Simulation summary

At the r²SCAN+rVV10 with HSE06 band edges level, bcc Ta(110) deposited on cubic ZrOS(110) (remark: this method failed a lab check: a barrier's change between two metals on one substrate) shows an electron barrier height of 0.62 eV and a hole barrier height of 2.86 eV.

According to r²SCAN+rVV10, SnS2 on BiOI has an interfacial binding energy (E_b) of 11.58 meV Å⁻², a vertical distance between the layers of 3.646 Å and an interface dipole of 0.047 eV.

At the r²SCAN+rVV10 level, F-43m BeTe(110) on P-4m2 Ga2AsP(100) [zincblende (110)] shows a separation work of 1.60 J m⁻², a d_min across the interface of 2.14 Å and an interface dipole of -0.14 eV.

According to r²SCAN+rVV10, a tetragonal Cu2ZnSiTe4(001)/cubic CaS(100) junction has a separation work of 0.78 J m⁻², a minimum atom–atom distance between film and substrate of 2.25 Å and an interface dipole of 0.82 eV.

At the r²SCAN+rVV10 level, a hexagonal Ta2GaC(0001)/rutile CoF2(101) junction (remark: this method failed a lab check: work of separation) shows a separation work of 2.32 J m⁻².

According to r²SCAN with HSE06 band edges, Ti5Si3 on Si(111), with segregated Ge (remark: this method failed its lab check) has an electron barrier height of 0.34 eV and a hole barrier height of 0.78 eV.

According to r²SCAN, Se_Si at the NiSi(100)/Si(111) interface (1.3×10¹⁴ per cm²) (remark: an idealized interface; this method failed its lab check) has an electron Schottky barrier height shift, doped minus undoped of 0.00 eV.

At the r²SCAN+rVV10 level, a Ta(110)/corundum-type Al2O3(11−20) stack (remark: this method failed a lab check: a work of adhesion's change between two substrates) shows an ideal work of separation (W_sep) of 2.42 J m⁻², a work of adhesion W_ad (at most 2γ_metal) of 2.42 J m⁻² and a contact angle of 99 deg.

According to r²SCAN+rVV10, a cubic ZnSe(110)/tetragonal Ga2AsP(100) [zincblende (110)] junction has a separation work of 1.54 J m⁻², a d_min across the interface of 2.32 Å and an interface dipole of -0.06 eV.

At the r²SCAN+rVV10 level, a cubic Ca(111)/monoclinic ZnV2O6(201) junction shows a minimum atom–atom distance between film and substrate of 2.11 Å and an interface dipole of -3.03 eV.

According to r²SCAN+rVV10, Pm-3n Mo3Ga(100) on C2/c Bi2Se3O10(100) has a minimum atom–atom distance between film and substrate of 1.82 Å and an interface dipole of -1.85 eV.

At the r²SCAN+rVV10 with HSE06 band edges level, cubic HfC(100) deposited on tetragonal Rb2HgO2(001) (remark: this method failed a lab check: a barrier's change between two metals on one substrate) shows an electron barrier height of 2.60 eV and a hole barrier height of 0.79 eV.